{"compound": "diffusion of the interstitial N along the Σ3 (112)[1-10] symmetric tilt grain boundary in CsCl-type NiAl", "method": "DFT (PBEsol)", "remark": "not checked against measurements", "segregation energy relative to the same defect in bulk NiAl (negative = favourable) [eV]": -0.65}